First-principles data

Within PBEsol on HSE06 geometries, the Cl_O–La_Al pair in sapphire (Al2O3) (charge 0, spin 1/2, about C1 symmetry, nucleus: Al with 6 O at 1.85 to 2.11 Å, 2.95 Å from the atom with the most spin) (remark: this charge is never the stable one) is found to have a quadrupole coupling eQVzz/h of ²⁷Al of 6.99 MHz and a net spin on the atom (in its Voronoi cell) of 0.136 electrons.
Au_Al in wurtzite AlN in P63mc, No. 186 (charge 0, spin 1, about C1 symmetry, nucleus: Al with 4 N at 1.87 to 1.89 Å, 3.22 Å from the atom with the most spin) was studied in PBEsol on HSE06 geometries, where its quadrupole coupling eQVzz/h of ²⁷Al equals -2.64 MHz and its net spin on the atom (in its Voronoi cell) equals 0.007 electrons.